[LDA] TaNbMo2O11 in R3m, sheet, 2 layers (remark: doubtful): ionization energy = 8.71 eV
[PBE] monoclinic ordered CuIn0.5Al0.5O2(010) surface in C2/m, slab thickness = 6.1 Å: ionization energy = 4.63 eV
[LAK] zinc-blende boron phosphide(110) surface, slab thickness = 8.0 Å: ionization energy = 6.00 eV
[PBEsol] Pb2SO, 2D form: ionization energy = 4.26 eV
[r2SCAN+D3(BJ)] WSeTe in Pm, sheet, 1 layer: ionization energy = 4.99 eV
[HSE06@PBE] Mg3Zn2O5 in Immm, (010) surface, 8.6 Å film: ionization energy = 6.56 eV
[LDA] 4H-CdI2 in P63mc, sheet, 2 layers: ionization energy = 6.38 eV
[PBEsol] gallium selenide, neutral Se-site vacancy in a sheet, periodic cell with 36 atoms: ionization energy = 5.47 eV
[HSE06] trigonal In2NP(11-20) surface in P3m1, slab thickness = 3.9 Å: ionization energy = 5.92 eV
[PBE+D3(BJ)] trigonal SnSSe in P3m1, 2D form, N = 4 layers: ionization energy = 6.25 eV
[HSE06@PBE] tetragonal sodium lanthanum oxide(001) surface in I41/amd, slab thickness = 11.4 Å: ionization energy = 4.26 eV
[PBEsol] monoclinic ordered Hf0.5Ti0.5O2(001) surface in P21, slab thickness = 10.2 Å: ionization energy = 4.19 eV